Computed values

Ta (space group P42/mnm), interstitial Be (Be_{i}) diffusion | PBEsol on r²SCAN geometries (remark: the same calculation in r2SCAN missed its lab check) | energy of the highest transition state relative to the substitutional impurity 2.00 eV